Relaxed structures from a DFT study of SiMe3(NMe2) adsorbed on fluorinated α-Al2O3(1-102), with 8.2 terminal F and 8.2 bridging F per nm²

They can include metastable forms and reference structures, such as a clean host or a free molecule. Learned potentials proposed many of the starting structures, and made any amorphous part.

A slab (Al60C5F40H15NO70Si), relaxed in r2SCAN+rVV10 with the first 60 atoms held:
192
Lattice="10.7983 0 0 0.6738 11.2722 0 0 0 33" pbc="T T F"
F 8.85 0.266 5
F 0.411 1.904 5.001
F 4.666 2.52 5.001
F 7.024 4.159 5.001
F 0.482 4.775 5.001
F 2.84 6.413 5.001
F 7.095 7.029 5
F 9.453 8.667 5.001
F 2.911 9.284 5.001
F 5.269 10.922 5.001
F 1.98 0.335 6.452
F 6.678 0.714 6.452
F 8.594 2.59 6.452
F 2.493 2.968 6.452
F 4.409 4.844 6.452
F 9.107 5.222 6.452
F 11.023 7.099 6.452
F 4.922 7.477 6.452
F 6.838 9.353 6.452
F 0.738 9.731 6.452
Al 8.525 0.551 6.565
Al 0.829 1.789 6.566
Al 4.34 2.805 6.566
Al 7.442 4.043 6.566
Al 10.954 5.06 6.566
Al 3.258 6.297 6.566
Al 6.769 7.314 6.565
Al 9.871 8.552 6.565
Al 2.585 9.569 6.565
Al 5.686 10.806 6.566
O 10.213 0.896 7.395
O 4.372 1.134 7.395
O 6.029 3.15 7.395
O 10.986 3.389 7.395
O 1.844 5.405 7.395
O 6.801 5.643 7.395
O 8.458 7.659 7.395
O 2.617 7.898 7.395
O 4.273 9.914 7.395
O 9.231 10.152 7.395
Al 2.865 0.33 8.176
Al 6.187 1.45 8.176
Al 9.479 2.585 8.176
Al 2.002 3.704 8.176
Al 5.295 4.839 8.176
Al 8.616 5.959 8.176
Al 1.11 7.094 8.176
Al 4.431 8.213 8.176
Al 7.724 9.348 8.176
Al 11.045 10.468 8.176
O 8.004 1.367 8.489
O 1.796 1.802 8.488
O 3.819 3.622 8.489
O 8.411 4.057 8.489
O 10.433 5.876 8.489
O 4.226 6.311 8.489
O 6.248 8.13 8.489
O 10.84 8.565 8.489
O 2.063 10.385 8.489
O 6.655 10.82 8.489
O 10.097 2.155 9.842
O 7.917 6.238 9.849
O 1.728 6.671 9.849
O 8.332 8.923 9.849
O 10.347 10.736 9.846
O 5.486 1.723 9.854
O 1.313 3.981 9.851
O 5.908 4.417 9.852
O 3.74 8.492 9.855
O 4.148 11.177 9.857
Al 8.587 0.927 10.189
Al 1.112 2.058 10.198
Al 4.406 3.187 10.196
Al 7.721 4.303 10.192
Al 11.025 5.436 10.191
Al 3.54 6.551 10.194
Al 6.834 7.691 10.188
Al 10.149 8.803 10.184
Al 2.655 9.954 10.191
Al 5.959 11.082 10.192
O 7.092 0.098 10.934
O 1.233 0.346 10.926
O 2.916 2.346 10.915
O 7.832 2.587 10.869
O 9.528 4.606 10.891
O 3.668 4.855 10.924
O 5.346 6.862 10.921
O 10.271 7.11 10.916
O 1.161 9.109 10.916
O 6.087 9.373 10.918
Al 6.371 1.774 11.65
Al 9.646 2.903 11.599
Al 5.493 5.154 11.64
Al 8.771 6.259 11.635
Al 1.282 7.395 11.636
Al 4.597 8.53 11.627
Al 7.887 9.658 11.622
Al 11.206 10.776 11.613
Al 3.02 0.666 11.665
Al 2.167 4.011 11.659
O 9.449 0.944 11.944
O 4.851 0.547 11.995
O 0.657 2.795 11.974
O 5.287 3.226 11.98
O 7.295 5.045 11.994
O 1.089 5.492 11.967
O 3.1 7.309 11.984
O 7.692 7.736 11.974
O 9.7 9.539 11.964
O 3.517 9.993 11.981
O 8.897 3.102 13.219
O 2.793 3.574 13.315
O 4.803 5.419 13.349
O 9.37 5.845 13.322
O 5.179 8.114 13.349
O 7.209 9.906 13.345
O 1 10.299 13.325
O 2.322 0.897 13.392
O 6.96 1.343 13.412
O 0.6 7.651 13.357
Al 5.451 0.09 13.649
Al 8.852 1.327 13.633
Al 4.556 3.517 13.631
Al 6.997 7.99 13.642
Al 10.275 9.066 13.612
Al 2.832 10.251 13.641
Al 1.107 2.463 13.74
Al 7.998 4.556 13.695
Al 0.362 5.699 13.65
Al 3.718 6.88 13.653
O 10.55 1.448 14.399
O 4.714 1.806 14.413
O 6.404 3.811 14.443
O 0.648 4.117 14.381
O 7.128 6.357 14.449
O 4.616 10.581 14.443
O 9.563 10.809 14.401
O 2.252 6.114 14.466
O 8.808 8.308 14.452
O 2.971 8.582 14.455
Al 11.297 11.066 15.023
Al 3.262 0.955 15.161
Al 6.385 2.13 15.153
Al 2.21 4.425 15.24
Al 5.754 5.418 15.212
Al 1.54 7.659 15.225
Al 8.15 9.913 15.198
Al 8.822 6.58 15.29
Al 4.662 8.908 15.26
F 6.308 0.085 15.378
F 2.138 2.384 15.395
F 4.093 4.238 15.362
F 8.699 4.75 15.398
F 10.7 6.521 15.386
F 4.618 6.896 15.396
F 6.521 8.786 15.401
F 11.178 9.178 15.394
F 2.257 10.959 15.422
F 8.265 1.927 15.61
F 10.151 0.35 16.691
F 3.606 0.806 16.766
F 6.085 2.315 16.772
F 10.66 3.141 16.773
F 6.127 5.26 16.81
F 1.877 7.654 16.832
F 4.376 9.179 16.849
F 8.613 9.985 16.788
Al 9.533 1.975 16.874
F 2.045 4.702 16.857
F 8.558 7.023 16.857
H 7.176 3.405 18.162
H 7.106 0.977 18.273
H 8.722 4.271 18.317
H 1.297 1.213 18.366
N 8.851 2.152 18.624
C 8.107 3.466 18.719
H 0.592 4.216 18.785
H 8.468 0.079 18.976
C 7.926 1.024 18.988
H 0.986 11.211 19.118
C 0.738 0.933 19.262
Si 10.315 2.22 19.809
H 7.883 3.677 19.767
C 0.247 3.918 19.776
H 7.512 1.2 19.98
H 1.482 0.845 20.06
H 10.368 4.683 20.16
H 1.125 3.903 20.43
C 9.626 1.817 21.491
H 9.316 0.776 21.589
H 8.787 2.455 21.772
H 10.421 1.993 22.221
